Computed values

According to hybrid DFT (HSE06), the Co$_{Si}$ defect in 4H-SiC (4H polytype, charge -1, spin 2, on the hexagonal site of Si, about Cs symmetry, nucleus: C with 4 Si at 1.88 to 1.89 Å, 4.75 Å from the atom with the most spin, mean of 3 alike) (remark: the ground state is unsure) has an isotropic ¹³C hyperfine coupling constant of 2.89 MHz, a dipolar part of the ¹³C hyperfine interaction, (A∥ − A$_{iso}$)/2 of 0.58 MHz, a Voronoi spin population of the atom of 0.018 electrons, an atomic s spin population ρ$_s$ (PAW sphere) of 0.002 electrons and a l = 1 component of the spin population in the atom's PAW sphere of 0.009 electrons. According to hybrid DFT (HSE06), the C$_{i}$ defect in cubic diamond (C) (charge -1, spin 1/2, about C2v symmetry, nucleus: C with 4 C at 1.40 to 1.58 Å, 2.2 Å from the atom with the most spin, mean of 2 alike) has an isotropic ¹³C hyperfine coupling constant of 68.1 MHz, a dipolar part of the ¹³C hyperfine interaction, (A∥ − A$_{iso}$)/2 of 5.50 MHz, a Voronoi spin population of the atom of 0.040 electrons, an atomic s spin population ρ$_s$ (PAW sphere) of 0.009 electrons and a l = 1 component of the spin population in the atom's PAW sphere of 0.024 electrons.